Calculated properties

formula & symmetry & method & remark & energy of mixing from Y3CuZn2 and Y3CuAg2 in the P4/mmm structure [meV/atom] \\
\hline
Y6Cu2Zn3Ag & I4mm, #107 & r2SCAN+D3(BJ) & doubtful: the k-mesh, or the interpolation on it, may be too coarse & 1.992 \\